Simulation summary

HfTaCN (P4/mmm)
functional: phonons alone in PBEsol, at 300 K
electron mean free path λ (300 K): 5.0 nm

LaBiTe (P4/nmm)
functional: phonons alone in PBEsol, at 300 K
electron mean free path λ (300 K): 14.2 nm

Ta4NiGe (I422)
functional: phonons alone in PBEsol, at 300 K
electron mean free path λ (300 K): 3.1 nm

ThSe (P4/nmm)
functional: phonons alone in r2SCAN, at 300 K
electron mean free path λ (300 K): 7.4 nm

Zr2GeSiTe2 (P-4m2)
functional: phonons alone in PBEsol, at 300 K
electron mean free path λ (300 K): 28.3 nm

PtCuZn (Cmmm)
functional: phonons alone in PBEsol, at 300 K
electron mean free path λ (300 K): 21.5 nm

Pd3InH (Pm-3m)
functional: phonons alone in PBEsol, at 300 K
electron mean free path λ (300 K): 28.4 nm

L12 PdCu3 (Pm-3m)
functional: phonons alone in r2SCAN, at 300 K
electron mean free path λ (300 K): 32.5 nm

LiPt2Cu (Pmm2)
functional: phonons alone in PBEsol, at 300 K
electron mean free path λ (300 K): 17.8 nm

LaCd2Al2 (I4/mmm)
functional: phonons alone in PBEsol, at 300 K
electron mean free path λ (300 K): 8.5 nm

ordered PtCd0.5Zn0.5 (P4/mmm)
functional: phonons alone in PBEsol, at 300 K
electron mean free path λ (300 K): 36.8 nm

WSi (P213)
functional: phonons alone in PBEsol, at 300 K
electron mean free path λ (300 K): 2.0 nm

Pa3HfCo4Sn4 (P-43m)
functional: phonons alone in r2SCAN, at 300 K
electron mean free path λ (300 K): 3.6 nm

SrPdP (P-6m2)
functional: phonons alone in PBEsol, at 300 K
electron mean free path λ (300 K): 6.9 nm

β-LiAg (Pm-3m)
functional: phonons alone in PBEsol, at 300 K
electron mean free path λ (300 K): 14.5 nm

Cu6Sb (P4/mmm)
functional: phonons alone in PBEsol, at 300 K
electron mean free path λ (300 K): 13.1 nm

CaLu2PbPo2 (P-3m1)
functional: phonons alone in PBEsol, at 300 K
electron mean free path λ (300 K): 17.6 nm

RaPtSb (P-6m2)
functional: phonons alone in PBEsol, at 300 K
electron mean free path λ (300 K): 3.4 nm

Li2IrGa (F-43m)
functional: phonons alone in PBEsol, at 300 K
electron mean free path λ (300 K): 15.7 nm

Ba2Al2GeSi (Imm2)
functional: phonons alone in PBEsol, at 300 K
electron mean free path λ (300 K): 2.3 nm

CaMg2Pt (Cmcm)
functional: phonons alone in PBEsol, at 300 K
electron mean free path λ (300 K): 11.6 nm

CuBe2AlB2 (P-4m2)
functional: phonons alone in PBEsol, at 300 K
electron mean free path λ (300 K): 12.6 nm

LiNi2P2 (I4/mmm)
functional: phonons alone in PBEsol, at 300 K
electron mean free path λ (300 K): 7.0 nm

Th2Bi2AsSe (P4mm)
functional: phonons alone in PBEsol, at 300 K
electron mean free path λ (300 K): 20.7 nm

InNbS2 (P63/mmc)
functional: phonons alone in PBEsol, at 300 K
electron mean free path λ (300 K): 5.9 nm

V2CAs (P63/mmc)
functional: phonons alone in PBEsol, at 300 K
electron mean free path λ (300 K): 4.4 nm

rock-salt ScSe (Fm-3m)
functional: phonons alone in PBEsol, at 300 K
electron mean free path λ (300 K): 2.3 nm

ThRuBe (P-6m2)
functional: phonons alone in PBEsol, at 300 K
electron mean free path λ (300 K): 4.2 nm

MoP2 (Cmc21)
functional: phonons alone in PBEsol, at 300 K
electron mean free path λ (300 K): 17.0 nm

RhPt3Al3Si (R3)
functional: phonons alone in PBEsol, at 300 K
electron mean free path λ (300 K): 18.1 nm

MgCuGe (P4/nmm)
functional: phonons alone in PBEsol, at 300 K
electron mean free path λ (300 K): 15.0 nm

Na2LiPd3 (R-3m)
functional: phonons alone in PBEsol, at 300 K
electron mean free path λ (300 K): 33.6 nm